1. Mg3ZnSi4O12 (C2): PBEsol density 2.613 g/cm³, mean distance to the nearest neighbour 1.688 Å, lattice constant a 10.95 Å, lattice constant b 10.84 Å, lattice constant c 5.480 Å, β of the conventional cell 120.0 °
2. Hf2PtCu, (110) film, about 9 Å thick: r2SCAN work function 4.1 eV
3. BiAu<sub>3</sub> (No. 59): revPBE density of states within about 0.2 eV of the Fermi level 0.441 states/eV per atom
4. molybdenum sulfoselenide (MoSeS) (No. 164), nitrogen on the sulfur site (N<sub>S</sub>) (site 2 of 2), 1 in 12: r2SCAN+D3(BJ) lattice constant a 3.225 Å, lattice constant c 25.26 Å, mean distance from the doped site to its 3 nearest neighbours 2.014 Å, change in volume per atom -0.982 %
5. lanthanum aluminium oxide (LaAlO<sub>3</sub>) (No. 140), neutral lanthanum-site vacancy (V<sub>La</sub>), 40-atom cell, from the pure elements: SevenNet-0 (machine-learned potential) formation energy 11.6 eV
6. InAlN2 (P3m1), (11-20) surface, 4.9 Å film: LDA surface energy 1.8 J/m2
7. beta-TaNO (No. 14), phosphorus on the oxygen site (P<sub>O</sub>), 1 in 8: SCAN net spin moment of the cell 1 μB, largest spin moment on one atom 0.288 μB
8. HgCdSSe (No. 156): PET-MAD-S 1.6 (machine-learned potential) bulk modulus 52 GPa
9. copper(I) gallium oxide (CuGaO<sub>2</sub>) (No. 33), (1 0 0) slab, 5.3 Å film: PBEsol mean distance to the nearest neighbour 1.877 Å, distance between the film's outermost nuclei 3.279 Å, shortest distance between two atoms 1.847 Å
10. HfNb<sub>2</sub>O<sub>6</sub> (No. 136): PBEsol volume 12 Å³/atom
11. Al<sub>5</sub>Co<sub>2</sub>Rh<sub>3</sub> (No. 12): SevenNet-0 (machine-learned potential) lowest optical phonon at the zone centre (negative if imaginary) 110.9 cm⁻¹
12. GaScMgO<sub>4</sub> (No. 160): r2SCAN (remark: doubtful) hole mass (harmonic mean over directions) 1.452 m_e
13. Si<sub>3</sub>CGe<sub>2</sub> (11-20) (No. 156), 7.2 Å film: LDA work function 4.9 eV
14. Sc<sub>5</sub>YN<sub>6</sub> (1 0 0) (No. 12), 13.8 Å film: PBE ionization potential 3.8 eV
15. 3R-moly disulfide, 2D sheet, 4 layers: LDA hole mass (harmonic mean over directions) 0.684 m_e
16. Au<sub>5</sub>Sb (No. 155), germanium on the antimony site (Ge<sub>Sb</sub>), 1 in 4: LDA (remark: doubtful: it includes the strain energy of another functional's geometry) substitution energy -0.2 eV